{"formula": "NaCdF3", "sg": "R3c, rhombohedral", "xc": "DFT (r2SCAN)", "formation energy per atom [eV/atom]": -2.66}
{"formula": "Zr2Sb2S7", "sg": "C2/m", "xc": "r2SCAN+rVV10", "formation energy per atom [eV/atom]": -1.07}
{"formula": "silicon pyrophosphate", "sg": "P63/m, hexagonal", "xc": "DFT (r2SCAN)", "hole polaron level depth (ε_pol − E_VBM) [eV]": 2.51, "EST (hole) [eV]": 0.85}
{"formula": "LuYNi", "sg": "Pnma, orthorhombic", "case": "H in an interstitial position (H_i)", "xc": "DFT (r2SCAN)", "interstitial hydrogen binding energy [eV]": 0.87, "volume change on inserting one H atom [Å3]": 1.7, "change in total magnetization of the cell upon insertion of one H atom [μB]": 0.00}
{"formula": "Ce3Co2Ge2", "sg": "Immm, orthorhombic", "xc": "DFT (r2SCAN)", "formation energy per atom [eV/atom]": -0.52}
{"formula": "GaAs:Be (10% GaP, [Be] = 10^16.91 cm⁻³, growth temperature 800 °C, anion share 0.1)", "xc": "VASP (PBEsol with hybrid band edges)", "log10 of the hole concentration in cm⁻³": 16.89, "log10(compensating charge concentration [cm^-3])": 12.43, "log₁₀ of the solubility C_sol in cm⁻³": 19.37, "μ − μ_sat [eV]": -1.01}
{"formula": "TiRu2Si2", "sg": "I4/mmm, tetragonal", "xc": "DFT (r2SCAN)", "calculated band-gap energy [eV]": 0.00}
{"formula": "Sr2ZnBeF8", "sg": "I-4", "xc": "r2SCAN+rVV10", "atomic volume [Å^3/atom]": 13.3}
{"formula": "Ca3PrPd4", "sg": "P4/mmm, tetragonal", "xc": "DFT (r2SCAN)", "remark": "4f moments left out", "net spin moment [Bohr magnetons per atom]": 0.00}
{"formula": "Mg8Os3SiH18", "sg": "Cmmm, orthorhombic", "xc": "DFT (r2SCAN)", "net spin moment [Bohr magnetons per atom]": 0.00}
{"formula": "dichromium boride (0 0 1) surface", "sg": "I4/mcm, tetragonal", "case": "no spin", "xc": "DFT (PBE)", "specific surface energy [J m⁻²]": 3.58}
{"formula": "Li11Ir7Pt4Ga22", "sg": "C2/m, monoclinic", "xc": "BEEF-vdW", "net spin moment [Bohr magnetons per atom]": 0.00}
{"formula": "NbC on nitride planes Al·Al·Al·Al·Al·Al·Al·Al·Al·Al·Al·Al·Ga·Ga on GaN at −2.4% strain, In in channel plane 3", "xc": "DFT (PBEsol)", "remark": "planes in order from the GaN", "sheet carrier concentration [10¹²/cm²]": 21.6, "average barrier height [eV]": 2.17, "minimum rumpling of a nitride plane [Å]": 0.60, "depth of the electron gas [Å]": 5.75, "energy splitting between quantized subbands [eV]": 1.18}
{"formula": "TiBe (1 1 1) surface", "sg": "Pm-3m, cubic", "xc": "DFT (r2SCAN)", "vacuum work function [eV]": 3.93}
{"formula": "MgO: MgO with 2 B and 1 C added, and 1 Mg removed, in charge state −2, structure 1a406a", "xc": "DFT (r2SCAN)", "energy relative to the starting structure [eV]": -6.25}
{"formula": "Ba2InO3Cl", "sg": "P4/nmm, tetragonal", "xc": "hybrid DFT (HSE06)", "calculated band-gap energy [eV]": 3.48}